Calculated properties

Ni$_{3}$Sn$_{2}$Bi$_{2}$ (Cm), -3% biaxial strain in the (010) plane
functional: rSCAN
remark: doubtful: the k-mesh, or the interpolation on it, may be too coarse
DOS within ~0.2 eV of E$_{F}$: 0.398 states/eV per atom

AuPdSn2 (P-3m1)
functional: r²SCAN
DOS within ~0.2 eV of E$_{F}$: 0.322 states/eV per atom
average electron speed at the Fermi level: 10.25 10⁵ m/s

Co2NiIn (I4/mmm)
functional: GGA-PBE
DOS within ~0.2 eV of E$_{F}$: 1.346 states/eV per atom
average electron speed at the Fermi level: 2.223 10⁵ m/s
spin polarization near the Fermi level: -73.99 %
highest spin moment of any atom: 1.532 μB

orthorhombic niobium hafnium oxide (NbHfO4) (Cmmm, orthorhombic), lattice parameters set to NbTiO4 values
functional: GGA-PBE
DOS within ~0.2 eV of E$_{F}$: 0.383 states/eV per atom

WTiSi$_{2}$ (Pmc2$_{1}$)
functional: GGA-PBEsol
DOS within ~0.2 eV of E$_{F}$: 0.718 states/eV per atom

Ni$_{3}$Cu$_{3}$Sn$_{2}$ (Amm2)
functional: vdW-DF-cx
DOS within ~0.2 eV of E$_{F}$: 0.551 states/eV per atom

BaCaSb$_{4}$ (Pm)
functional: GGA-PBEsol
DOS within ~0.2 eV of E$_{F}$: 0.275 states/eV per atom

Ta$_{2}$VCN$_{2}$ (Pm)
functional: rSCAN
DOS within ~0.2 eV of E$_{F}$: 0.266 states/eV per atom

NiCu$_{2}$Al (Cmmm), -3% biaxial strain in the (010) plane
functional: rev-vdW-DF2
DOS within ~0.2 eV of E$_{F}$: 0.482 states/eV per atom
average electron speed at the Fermi level: 4.991 10⁵ m/s

TiTaW$_{2}$ (P4/mmm)
functional: LDA
DOS within ~0.2 eV of E$_{F}$: 1.159 states/eV per atom
average electron speed at the Fermi level: 5.060 10⁵ m/s

WReO$_{6}$ (P4/mmm)
functional: GGA-PBE
DOS within ~0.2 eV of E$_{F}$: 0.172 states/eV per atom

Hf2CN (R-3m)
functional: LDA
DOS within ~0.2 eV of E$_{F}$: 0.229 states/eV per atom
average electron speed at the Fermi level: 8.870 10⁵ m/s

TiMoSi$_{4}$ (F222), -2% uniaxial strain along [100]
functional: GGA-PBEsol
DOS within ~0.2 eV of E$_{F}$: 0.348 states/eV per atom
strain energy per atom: 7.091 meV per atom
uniaxial stress (+ tensile, − compressive): -8.312 GPa

NbWS$_{4}$ (P$\bar{6}$m2)
functional: GGA-PBE
DOS within ~0.2 eV of E$_{F}$: 0.414 states/eV per atom

indium (In) (I$\bar{4}$3d), -3% biaxial strain in the (001) plane, other dimensions held
functional: GGA-PBEsol
remark: doubtful: the k-mesh, or the interpolation on it, may be too coarse
DOS within ~0.2 eV of E$_{F}$: 0.454 states/eV per atom

CoRuSi$_{2}$ (P4mm), at 12 GPa
functional: r²SCAN
DOS within ~0.2 eV of E$_{F}$: 0.501 states/eV per atom
average electron speed at the Fermi level: 3.216 10⁵ m/s

MnCuF4 (Cmmm)
functional: LDA
DOS within ~0.2 eV of E$_{F}$: 0.438 states/eV per atom
spin polarization near the Fermi level: 99.99 %
highest spin moment of any atom: 4.022 μB

iron selenide (FeSe) (P6$_{3}$/mmc)
functional: rev-vdW-DF2
DOS within ~0.2 eV of E$_{F}$: 1.106 states/eV per atom
average electron speed at the Fermi level: 2.608 10⁵ m/s
spin polarization near the Fermi level: -38.79 %
highest spin moment of any atom: 1.880 μB

Pb$_{2}$SnGe (P$\bar{4}$m2)
functional: WC
DOS within ~0.2 eV of E$_{F}$: 0.199 states/eV per atom
average electron speed at the Fermi level: 6.872 10⁵ m/s

ReSeTe, atomically thin sheet
functional: GGA-PBEsol
DOS within ~0.2 eV of E$_{F}$: 0.911 states/eV per atom

FeCoPtNi (Pmmm)
functional: GGA-PBEsol
DOS within ~0.2 eV of E$_{F}$: 0.759 states/eV per atom
average electron speed at the Fermi level: 3.585 10⁵ m/s
spin polarization near the Fermi level: -38.74 %
highest spin moment of any atom: 2.847 μB

Hf$_{2}$Nb$_{2}$CN$_{3}$ (Pm), -0.75% biaxial strain in the (001) plane
functional: SCAN
DOS within ~0.2 eV of E$_{F}$: 0.248 states/eV per atom

TiMoN$_{2}$ (P$\bar{6}$m2), +2.4% uniaxial strain along [1-100], other dimensions held
functional: GGA-PBEsol
DOS within ~0.2 eV of E$_{F}$: 0.630 states/eV per atom
average electron speed at the Fermi level: 2.602 10⁵ m/s

TiMoS$_{2}$Se$_{2}$ (P3m1), -0.5% uniaxial strain along [1-100]
functional: PBE+D3(BJ)
remark: doubtful
DOS within ~0.2 eV of E$_{F}$: 0.216 states/eV per atom